DFT results

With HSE06, we obtain for Sb at the Sn position (Sb(Sn)) in 2H-SnS2 a (+/0) level relative to the valence band maximum of 1.59 eV, a (+/0) level's depth below the conduction band minimum of 0.80 eV, a (0/-) level relative to the valence band maximum of 1.78 eV and a (0/-) level's depth below the conduction band minimum of 0.62 eV.
With r2SCAN, we obtain for the LuB2C2(101) surface (space group P4/mbm, no. 127) (Lu-terminated, with BC beneath and, on the other side, BC-terminated, with BC beneath) a mean surface energy γ of 1.92 J/m² and an average of the principal surface stresses (mean of both faces, tension positive) of 1.7 N/m.
Calculations on the LiNb3O8(101) surface (space group P2_1/c, no. 14) (terminated by 4 O, with 4 O and LiNb3 beneath) with r2SCAN yield a surface energy γ of 0.91 J/m².
With r2SCAN with HSE06 band edges, we obtain for a native vanadium interstitial in GaVO4 (space group Cmcm, no. 63) an E_ZPL (electron capture, initial charge +5) of 4.00 eV, an E_rel (e⁻ capture at q = +5) of 0.58 eV, an average phonon energy for electron capture in charge state +5 of 78 meV, a lower bound on the Huang–Rhys factor S for electron capture in charge state +5 of 7.5, a classical electron capture barrier ΔEb (initial charge +5) of 4.97 eV and an Eem (radiative e⁻ capture, initial charge +5) of 3.41 eV.
With DD-RSH-CAM, we obtain for an O vacancy (V(O)) in TmAcWO6 (space group P312, no. 149) (remark: further charges may be stable; 4f levels left out) a (2+/+) level relative to the valence band maximum of 4.51 eV, a (2+/+) level's depth below the conduction band minimum of 1.53 eV, a (+/0) level relative to the valence band maximum of 4.78 eV and a (+/0) level's depth below the conduction band minimum of 1.26 eV.
Calculations on the beta-Gd2Mo3O12(201) surface (space group P-42_1m, no. 113) (terminated by O (out of 3 O), with O, O, Gd, 2 O (out of 3 O) and O beneath) with r2SCAN yield an occupied surface-state energy relative to the VBM of 0.36 eV and a direction-averaged surface stress (tensile positive) of 0.6 N/m.
Calculations on the (100) surface of Ca2PO3N (space group Pnma) (ending in CaN over half a plane of O, P and Ca, from the bulk band edges) with r2SCAN yield an ionisation energy of 5.28 eV.
Calculations on H interstitial migration in GaP (zinc-blende, 1+ charge state) with r2SCAN yield a ΔEm for three-dimensional migration of 0.77 eV.